First-principles data

Within DFT-LDA, magnesium acetylide (P42/mnm) is found to have a computed energy band gap of 2.3 eV.
Within MACE-MPA-0 (machine-learned potential), Mo2RuNi (Pmmm) is found to have a softest optical mode frequency at q = 0 (negative if unstable) of 93.97 cm⁻¹.